{"formula": "PrPt4B", "sg": "P6/mmm, no. 191", "xc": "DFT-r2SCAN", "atomic volume [Å³ per atom]": 16.6}
{"formula": "TiW3", "sg": "Immm, no. 71", "case": "(010) surface", "xc": "DFT-r2SCAN", "surface energy γ [J/m²]": 3.12}
{"formula": "TiPt2Zn", "sg": "P4/mmm, no. 123", "case": "(212) surface", "xc": "DFT-r2SCAN", "WF [eV]": 4.20}
{"formula": "Li2Co3Al4", "sg": "I4/mmm, no. 139", "xc": "DFT-r2SCAN", "crystallographic density Dx [g/cc]": 4.23, "E_hull (compound itself excluded from the hull) [meV per atom]": 31, "cohesion energy [eV per atom]": 3.91, "density of states at the Fermi level [per eV per atom]": 0.29}
{"formula": "CdSiN2", "sg": "Pna21", "xc": "HSE06+D3", "atomic volume [Å³ per atom]": 11.5}
{"formula": "Pd5Tl3", "sg": "Pbcm", "case": "(120) surface", "xc": "DFT-r2SCAN", "WF [eV]": 4.28}
{"formula": "Pt3Si", "sg": "Pnma, no. 62", "case": "(011) surface", "xc": "DFT-r2SCAN", "WF [eV]": 5.37}
{"formula": "TlAg2AlS4", "sg": "I-4, no. 82", "xc": "r2SCAN+rVV10", "B0 [GPa]": 64}
{"formula": "ScGeS3", "sg": "R-3, no. 148", "xc": "DFT-r2SCAN", "atomic volume [Å³ per atom]": 22.7}
{"formula": "ZnAu2SiTe4", "sg": "P-4, no. 81", "xc": "DFT-HSE06", "formation energy per atom [eV per atom]": -0.21}
{"formula": "CsScReIr4Ge2", "sg": "P4/mmm", "xc": "DFT-r2SCAN", "formation energy per atom [eV per atom]": -0.35}
{"formula": "Y3InSe6", "sg": "Cmc2_1, no. 36", "xc": "DD-r2SCANH with spin-orbit coupling", "DD-r2SCANH minimum direct gap minus fundamental gap [eV]": 0.22}